Relaxed structures from a DFT study of interstitial Be at the Ga core of the 90° Shockley partial in GaAs (F-43m)

They can include metastable forms and reference structures, such as a clean host or a free molecule. Learned potentials proposed many of the starting structures, and made any amorphous part.

The defect in the dipole's cell (As288BeGa288), relaxed in r2SCAN:
577
Lattice="19.6274 -19.6999 0.0151 21.968 19.6999 -0.0305 0 0 16.0337" pbc="T T T"
As 10.98 -10.247 0.02
As 17.969 -10.245 0.008
Ga 13.322 -9.434 0.013
Ga 20.29 -9.431 0.007
Ga 27.18 -9.434 0.003
As 13.373 -6.973 0.007
As 20.327 -6.973 0.013
As 27.199 -6.987 0.012
Ga 22.644 -6.15 0.011
Ga 29.503 -6.202 0.029
Ga 8.595 -6.109 0.009
Ga 15.713 -6.14 0.015
As 15.851 -3.683 0.017
As 22.769 -3.69 0.01
As 29.559 -3.744 0.019
Ga 18.21 -2.868 0.021
Ga 25.088 -2.863 0.003
As 18.591 -0.428 0.038
Ga 20.894 0.427 0.008
As 35.441 2.832 -0.002
As 21.156 2.877 0.013
As 14.378 3.012 0.025
Ga 23.482 3.714 0.005
Ga 16.657 3.758 0.023
As 30.6 6.11 0.031
As 16.719 6.192 0.024
As 23.586 6.169 0.006
Ga 12.139 6.993 0.003
Ga 19.01 6.998 0.011
Ga 25.914 6.984 0.005
Ga 32.936 6.965 -0.002
As 12.133 9.421 0.006
As 19.026 9.445 0.011
As 25.947 9.445 -0.002
Ga 14.43 10.209 0.039
Ga 21.322 10.273 -0.002
Ga 28.272 10.27 0.007
As 21.282 12.728 -0.011
As 28.245 12.735 -0.012
Ga 16.685 13.468 -0.005
Ga 23.585 13.554 -0.019
Ga 18.844 16.803 -0.027
Ga 30.585 3.625 0.086
As 14.402 12.648 0.077
Ga 31.868 -3.015 0.218
Ga 13.901 0.623 0.259
As 32.423 -0.625 0.721
Ga 11.676 0.602 1.386
As 34.716 -0.613 1.735
As 12.26 -3.588 1.879
Ga 24.349 0.429 1.947
Ga 39.276 0.437 1.94
As 10.982 2.931 1.947
Ga 6.468 3.782 1.942
As 21.968 19.283 1.924
As 16.977 -16.81 1.999
Ga 19.282 -15.981 1.997
As 19.168 -13.528 2.004
As 26.033 -13.484 1.982
Ga 14.473 -12.747 2.018
Ga 21.474 -12.711 2
As 14.472 -10.271 2.022
As 21.438 -10.256 2.009
As 28.302 -10.249 2.006
Ga 30.612 -9.504 2.019
Ga 9.816 -9.382 2.028
Ga 16.805 -9.434 2.019
Ga 23.741 -9.431 2.011
As 30.603 -7.077 2.02
As 16.849 -6.967 2.03
As 23.769 -6.979 2.015
As 9.829 -6.891 2.011
Ga 19.186 -6.154 2.024
Ga 26.074 -6.176 2.016
Ga 12.187 -6.063 1.959
As 5.015 -3.665 2.01
As 19.322 -3.695 2.034
As 26.167 -3.717 2.011
Ga 35.101 -3.032 2.007
Ga 21.656 -2.857 2.016
Ga 28.47 -2.932 2.022
Ga 7.335 -2.786 2.028
Ga 14.699 -2.803 1.995
As 28.79 -0.474 1.957
As 22.004 -0.41 2.004
Ga 4.585 0.427 1.998
Ga 17.522 0.414 2.043
As 4.221 2.881 1.976
As 17.729 2.872 2.026
As 24.644 2.877 1.999
Ga 34.151 3.58 2.005
Ga 20.029 3.702 2.02
Ga 27.013 3.676 2.004
Ga 13.221 3.825 1.997
As 27.09 6.146 2.004
As 34.099 6.079 1.993
As 13.274 6.244 2.024
As 20.132 6.158 2.015
Ga 8.695 7.022 1.97
Ga 15.578 6.988 2.026
Ga 22.438 6.992 2.01
Ga 29.436 6.952 2.041
As 15.582 9.423 2.038
As 22.471 9.45 2.005
As 29.462 9.439 2.012
Ga 17.871 10.245 2.016
Ga 24.785 10.277 2.001
As 17.83 12.692 2.01
As 24.756 12.737 1.99
Ga 20.114 13.529 1.994
Ga 27.074 13.575 1.993
As 20.001 15.983 1.976
Ga 22.281 16.825 1.963
Ga 32.888 -6.301 2.123
As 15.23 -0.39 2.058
As 6.939 -0.338 2.074
As 31.706 2.775 2.138
As 32.851 -3.869 2.242
Ga 31.034 0.399 2.455
As 11.852 -0.397 3.635
Ga 11.204 -2.766 3.927
As 38.066 -0.426 3.882
Ga 27.652 0.409 3.915
Ga 35.685 0.42 3.867
As 20.426 -16.819 4.001
Ga 22.717 -15.987 3.999
As 15.674 -13.538 4.018
As 22.611 -13.537 4.007
Ga 17.998 -12.713 4.01
Ga 24.902 -12.714 4.008
As 10.981 -10.256 4.025
As 17.971 -10.255 4.02
As 24.862 -10.27 4.015
Ga 27.16 -9.483 4.021
Ga 13.308 -9.389 4.013
Ga 20.291 -9.438 4.016
As 20.33 -6.981 4.024
As 27.158 -7.048 4.022
As 13.33 -6.904 3.998
Ga 29.466 -6.336 4.026
Ga 22.643 -6.153 4.02
Ga 15.687 -6.112 4.029
Ga 8.672 -5.987 4.015
As 29.46 -3.919 4.011
As 36.23 -3.767 4.03
As 22.765 -3.697 4.02
As 15.794 -3.647 4.04
As 8.697 -3.476 4.005
Ga 3.767 -2.873 3.997
Ga 25.079 -2.876 4.013
Ga 18.175 -2.849 4.032
As 3.394 -0.422 3.95
As 25.356 -0.421 3.991
Ga 1.09 0.425 3.957
Ga 20.893 0.424 4.033
As 28.151 2.833 4.032
As 14.297 2.879 3.984
As 21.16 2.876 4.021
As 35.411 2.863 3.991
As 7.552 3.041 3.96
Ga 16.59 3.688 4.022
Ga 23.49 3.707 4.008
Ga 37.749 3.705 3.971
Ga 9.848 3.821 3.954
As 16.683 6.141 4.028
As 9.842 6.247 3.964
As 23.597 6.169 4.009
Ga 12.135 7.019 4.022
Ga 18.981 6.963 4.018
Ga 25.927 6.994 4.006
Ga 32.94 6.952 4.007
As 12.127 9.445 4.025
As 19.008 9.415 4.015
As 25.969 9.464 4.001
Ga 14.436 10.194 4.05
Ga 21.304 10.252 4.009
Ga 28.3 10.31 4.007
As 21.265 12.707 3.999
As 28.305 12.794 3.991
Ga 16.684 13.482 4.022
Ga 23.565 13.534 3.99
As 23.442 15.987 3.972
Ga 18.843 16.821 3.971
As 18.551 -0.407 4.083
Ga 14.118 0.411 4.062
Ga 8.017 0.641 4.087
Ga 30.57 3.617 4.134
As 30.596 6.103 4.073
As 14.419 12.623 4.086
Ga 31.669 -3.044 4.248
As 31.157 -0.639 4.773
Ga 10.248 0.607 5.079
As 28.858 -0.621 5.771
As 34.777 -0.477 5.921
As 6.717 -0.376 5.916
Ga 39.216 0.42 5.903
As 10.914 2.876 5.913
As 21.925 19.279 5.914
As 16.948 -16.822 6.007
Ga 19.26 -15.99 6.006
As 19.155 -13.536 6.017
As 26.037 -13.498 6.025
Ga 14.506 -12.688 6.023
Ga 21.464 -12.718 6.015
As 21.43 -10.264 6.023
As 28.309 -10.275 6.025
As 14.48 -10.218 6.023
Ga 30.608 -9.493 6.049
Ga 9.816 -9.383 6.026
Ga 16.815 -9.415 6.023
Ga 23.732 -9.442 6.02
As 16.853 -6.955 6.027
As 23.756 -6.993 6.026
As 9.826 -6.892 6.021
Ga 26.062 -6.208 6.029
Ga 12.18 -6.056 6.019
Ga 19.188 -6.147 6.027
As 26.131 -3.76 6.025
As 4.99 -3.692 5.992
As 19.319 -3.692 6.029
As 12.245 -3.575 6.016
Ga 28.427 -3.026 5.996
Ga 21.655 -2.86 6.025
Ga 35.074 -2.943 6.018
Ga 7.293 -2.786 5.972
As 21.99 -0.413 6.038
Ga 4.437 0.422 5.97
Ga 24.309 0.441 6.013
As 4.216 2.884 5.988
As 17.697 2.866 6.035
As 24.623 2.886 6.02
Ga 13.196 3.697 5.981
Ga 20.013 3.69 6.023
Ga 26.978 3.704 6.008
Ga 34.233 3.698 6.035
Ga 6.48 3.764 6.001
As 13.247 6.149 6.008
As 20.121 6.148 6.022
As 27.078 6.164 6.017
As 34.153 6.162 6.011
Ga 15.545 6.947 6.032
Ga 8.712 6.982 5.999
Ga 22.432 6.978 6.013
Ga 29.421 6.979 6.048
As 22.465 9.436 6.011
As 29.456 9.456 6.019
Ga 17.859 10.214 6.02
Ga 24.78 10.26 6.004
As 17.83 12.661 6.014
As 24.745 12.719 5.993
Ga 20.105 13.525 6.001
Ga 27.06 13.553 5.986
As 19.99 15.982 5.982
Ga 22.269 16.822 5.974
As 30.601 -7.061 6.052
Ga 32.895 -6.295 6.102
Ga 14.662 -2.792 6.065
Ga 17.374 0.418 6.081
As 15.566 9.391 6.05
As 32.864 -3.86 6.177
As 15.001 -0.35 6.182
As 31.908 2.829 6.153
Ga 32.552 0.446 6.459
As 10.059 -0.46 7.265
Ga 10.777 -2.77 7.869
As 25.514 -0.42 7.949
Ga 7.84 0.387 7.914
Ga 27.904 0.422 7.905
Ga 35.924 0.394 7.88
As 20.418 -16.822 8.007
Ga 22.71 -15.99 8.006
As 15.677 -13.525 8.027
As 22.617 -13.534 8.016
Ga 17.999 -12.704 8.026
Ga 24.903 -12.68 8.018
As 10.979 -10.236 8.038
As 17.968 -10.244 8.03
As 24.877 -10.237 8.025
Ga 27.186 -9.454 8.029
Ga 13.308 -9.384 8.033
Ga 20.289 -9.43 8.028
As 20.325 -6.972 8.034
As 27.203 -7.003 8.034
As 13.342 -6.901 8.028
Ga 22.642 -6.15 8.031
Ga 29.503 -6.207 8.048
Ga 8.585 -6.116 8.024
Ga 15.7 -6.124 8.035
As 36.22 -3.798 8.005
As 8.476 -3.664 8.002
As 15.826 -3.669 8.043
As 22.768 -3.69 8.031
As 29.561 -3.748 8.038
Ga 3.789 -2.874 8.004
Ga 18.19 -2.861 8.039
Ga 25.087 -2.862 8.022
As 3.361 -0.43 7.974
As 38.217 -0.436 7.953
Ga 1.046 0.415 7.976
Ga 20.856 0.425 8.025
As 35.44 2.831 8.018
As 7.604 2.866 7.975
As 21.142 2.873 8.03
As 28.188 2.862 7.989
As 14.318 2.98 8.029
Ga 9.867 3.693 7.973
Ga 16.614 3.731 8.038
Ga 23.473 3.711 8.022
Ga 37.751 3.716 7.998
As 9.845 6.145 7.991
As 30.603 6.115 8.048
As 16.695 6.169 8.038
As 23.581 6.165 8.022
Ga 12.131 6.953 8.016
Ga 18.991 6.98 8.027
Ga 25.91 6.98 8.022
Ga 32.939 6.972 8.015
As 12.127 9.389 8.021
As 19.013 9.428 8.027
As 25.943 9.439 8.015
Ga 21.31 10.258 8.015
Ga 28.268 10.264 8.023
As 21.268 12.713 8.006
As 28.237 12.725 8.001
Ga 16.68 13.459 8.012
Ga 23.57 13.538 7.998
As 23.453 15.992 7.98
Ga 18.84 16.798 7.992
As 18.534 -0.417 8.054
Ga 30.587 3.628 8.103
Ga 14.421 10.192 8.055
As 14.397 12.634 8.093
Ga 31.869 -3.018 8.236
Ga 13.899 0.586 8.212
As 32.425 -0.626 8.739
Ga 11.587 0.292 8.925
As 34.717 -0.616 9.755
As 12.196 -3.439 9.922
As 16.976 -16.814 10.019
Ga 19.28 -15.983 10.018
As 19.168 -13.53 10.024
As 26.043 -13.518 10.004
Ga 14.469 -12.734 10.031
Ga 21.474 -12.712 10.021
As 14.465 -10.25 10.031
As 21.438 -10.258 10.027
As 28.31 -10.295 10.026
Ga 30.611 -9.521 10.032
Ga 9.82 -9.37 10.045
Ga 16.801 -9.423 10.036
Ga 23.741 -9.433 10.03
As 30.602 -7.091 10.035
As 16.839 -6.956 10.048
As 23.77 -6.98 10.032
As 9.829 -6.873 10.027
Ga 26.075 -6.178 10.03
Ga 19.178 -6.148 10.04
Ga 12.162 -5.962 9.996
As 5.001 -3.685 10.023
As 19.31 -3.688 10.049
As 26.169 -3.719 10.026
Ga 35.1 -3.037 10.025
Ga 21.648 -2.855 10.031
Ga 28.471 -2.932 10.038
Ga 7.317 -2.807 10.039
Ga 14.664 -2.782 10.023
As 28.792 -0.474 9.972
As 6.821 -0.387 9.971
As 21.988 -0.408 10.013
Ga 4.502 0.41 9.953
Ga 24.338 0.431 9.959
Ga 39.267 0.432 9.975
As 10.96 2.846 9.993
As 4.225 2.871 9.986
As 17.705 2.872 10.044
As 24.642 2.878 10.013
Ga 34.152 3.582 10.022
Ga 6.491 3.741 9.966
Ga 20.013 3.698 10.035
Ga 27.012 3.678 10.02
Ga 13.2 3.762 10.04
As 27.091 6.148 10.02
As 34.099 6.084 10.01
As 13.256 6.194 10.04
As 20.123 6.153 10.032
Ga 8.717 6.961 9.996
Ga 15.558 6.963 10.045
Ga 22.43 6.986 10.026
As 22.465 9.443 10.022
As 29.464 9.446 10.029
Ga 17.861 10.232 10.033
Ga 24.779 10.268 10.017
As 17.824 12.682 10.028
As 24.748 12.726 10.006
Ga 20.108 13.522 10.013
Ga 27.064 13.56 10.009
As 19.997 15.976 9.995
Ga 22.276 16.819 9.985
As 21.955 19.277 9.975
Ga 32.885 -6.309 10.139
As 15.151 -0.368 10.088
Ga 17.467 0.418 10.077
Ga 29.438 6.957 10.058
As 15.572 9.404 10.054
As 31.707 2.777 10.155
As 32.85 -3.875 10.259
Ga 31.035 0.4 10.471
Ga 10.325 0.328 10.949
As 38.065 -0.428 11.915
Ga 27.651 0.41 11.927
Ga 35.684 0.419 11.889
Ga 8.062 0.583 11.854
As 20.436 -16.822 12.018
Ga 22.729 -15.995 12.013
As 15.673 -13.537 12.027
As 22.618 -13.544 12.023
Ga 17.997 -12.713 12.026
Ga 24.91 -12.725 12.021
As 17.97 -10.254 12.032
As 24.865 -10.278 12.029
As 10.981 -10.249 12.042
Ga 27.163 -9.49 12.025
Ga 13.302 -9.368 12.022
Ga 20.29 -9.437 12.031
As 27.159 -7.053 12.032
As 20.329 -6.98 12.036
As 13.318 -6.875 12.014
Ga 29.466 -6.338 12.038
Ga 22.641 -6.151 12.032
Ga 15.678 -6.095 12.049
Ga 8.675 -5.984 12.034
As 29.459 -3.921 12.025
As 36.23 -3.769 12.048
As 22.764 -3.695 12.031
As 8.704 -3.471 12.026
Ga 3.781 -2.873 12.017
Ga 25.078 -2.874 12.025
Ga 18.164 -2.842 12.048
As 3.444 -0.418 11.988
As 25.355 -0.42 11.999
Ga 1.125 0.423 11.991
Ga 20.881 0.425 12.043
As 28.151 2.834 12.046
As 14.297 2.906 12.045
As 21.157 2.876 12.032
As 35.411 2.862 12.008
As 7.586 2.985 11.992
Ga 9.882 3.75 12.013
Ga 23.488 3.708 12.021
Ga 37.749 3.705 11.986
As 16.685 6.148 12.05
As 9.853 6.194 12.015
As 23.597 6.17 12.024
Ga 12.134 7.004 12.04
Ga 18.983 6.968 12.036
Ga 25.927 6.995 12.022
Ga 32.94 6.956 12.023
As 12.126 9.433 12.039
As 19.01 9.418 12.032
As 25.97 9.465 12.017
Ga 21.306 10.255 12.026
Ga 28.301 10.312 12.025
As 21.268 12.71 12.017
As 28.307 12.797 12.008
Ga 16.682 13.479 12.039
Ga 23.569 13.537 12.008
As 23.451 15.991 11.991
Ga 18.844 16.819 11.991
As 15.777 -3.627 12.062
Ga 11.216 -2.733 12.087
As 18.535 -0.401 12.101
Ga 14.124 0.454 12.125
Ga 30.57 3.619 12.15
Ga 16.595 3.698 12.053
As 30.596 6.106 12.089
Ga 14.434 10.187 12.066
As 14.418 12.618 12.102
Ga 31.668 -3.045 12.263
As 11.91 -0.406 12.591
As 31.155 -0.639 12.787
As 28.855 -0.621 13.785
As 34.771 -0.477 13.938
As 6.958 -0.337 13.904
Ga 39.238 0.425 13.926
As 21.959 19.286 13.947
As 16.954 -16.819 14.021
Ga 19.268 -15.992 14.019
As 19.157 -13.537 14.031
As 26.049 -13.506 14.035
Ga 14.507 -12.694 14.031
Ga 21.466 -12.721 14.028
As 21.431 -10.265 14.036
As 28.308 -10.259 14.037
As 14.483 -10.227 14.022
Ga 9.813 -9.386 14.045
Ga 16.815 -9.417 14.034
Ga 23.732 -9.441 14.029
As 16.855 -6.957 14.034
As 23.756 -6.992 14.037
As 9.826 -6.898 14.041
Ga 26.061 -6.206 14.036
Ga 19.19 -6.148 14.039
As 26.129 -3.758 14.036
As 5.017 -3.67 14.014
As 19.322 -3.693 14.037
Ga 28.426 -3.026 14.009
Ga 21.657 -2.859 14.037
Ga 35.074 -2.942 14.034
Ga 7.333 -2.786 13.995
As 21.996 -0.413 14.042
Ga 4.606 0.425 13.961
Ga 24.313 0.441 14.022
As 4.24 2.877 14.001
As 10.96 2.864 14.03
As 24.623 2.887 14.034
Ga 20.028 3.697 14.039
Ga 26.977 3.703 14.023
Ga 6.499 3.752 14.022
As 13.26 6.184 14.037
As 20.131 6.156 14.038
As 27.077 6.164 14.033
As 34.152 6.16 14.025
Ga 8.711 7.004 14.011
Ga 22.44 6.986 14.029
As 22.473 9.445 14.027
As 29.454 9.455 14.037
Ga 17.868 10.225 14.037
Ga 24.788 10.271 14.021
As 17.836 12.67 14.031
As 24.758 12.733 14.01
Ga 20.113 13.532 14.018
Ga 27.076 13.57 14.005
As 20 15.99 14
Ga 22.283 16.828 13.993
Ga 30.61 -9.487 14.06
As 30.602 -7.056 14.065
Ga 32.896 -6.293 14.116
Ga 12.188 -6.092 14.074
As 12.263 -3.631 14.112
Ga 14.662 -2.767 14.103
Ga 17.403 0.42 14.131
As 17.72 2.871 14.055
Ga 13.215 3.745 14.054
Ga 34.231 3.698 14.051
Ga 15.56 6.965 14.056
Ga 29.419 6.979 14.066
As 15.575 9.405 14.069
As 32.864 -3.858 14.193
As 15.042 -0.318 14.248
Be 11.027 0.66 14.213
As 31.906 2.829 14.169
Ga 32.547 0.446 14.475
As 10.152 -0.403 15.878
Ga 27.903 0.42 15.92
Ga 35.922 0.396 15.892
As 20.428 -16.821 16.02
Ga 22.719 -15.995 16.018
As 15.677 -13.526 16.039
As 22.621 -13.537 16.028
Ga 18 -12.705 16.038
Ga 24.902 -12.674 16.021
As 24.876 -10.231 16.034
As 36.223 -3.791 16.021
As 8.505 -3.653 16.03
Ga 3.815 -2.853 16.024
Ga 10.826 -2.779 15.984
As 3.494 -0.399 15.99
As 25.514 -0.42 15.963
As 38.216 -0.433 15.963
Ga 1.133 0.422 15.987
Ga 7.883 0.455 16.023
As 7.638 2.921 16.013
As 28.186 2.86 16.005
Ga 37.753 3.717 16.011
Ga 9.899 3.792 15.995
As 9.842 6.22 16.015
As 23.476 16.01 15.997
